First-principles data

[HSE06] Cd₃PCl₃ (Pm), with the lattice vectors of Cd₃AsCl₃: bulk modulus B = 18 GPa
[r²SCAN] Ru2BC (P-6m2) (remark: doubtful: the average over energy may be far from the value at the Fermi level itself, and can even change the other way): density of electronic states g(E) within roughly 0.4 eV on either side of the Fermi level = 0.362 states/eV per atom
[SevenNet-0 (machine-learned potential)] CSi₃ (P4̄m2) (remark: doubtful: it relaxed to a cell whose proportions differ from the given one's by over 8%): formation energy per atom = 0.12 eV/atom
[PBEsol+DMFT] IrTiSi (Pnma): largest long-lived d-shell local moment in the paramagnetic state = 0.170 μB, highest instantaneous on-site magnetic moment of the d electrons = 1.604 μB, quasi-particle mass in units of the bare band mass = 1.144